compound  symmetry  theory  remark  E_f [eV per atom]
LaIn₄AgS₈  R3m  LDA  doubtful: it includes the strain energy of another functional's geometry  -0.8
Pd₂Cd₅Au  Cmmm  TM  -  -0.3
Ba₆Sr₂MgCa₃  Imm2  LDA  doubtful: it includes the strain energy of another functional's geometry  0.0
CuSbSiTe₄  I-4  r²SCAN  -  0.0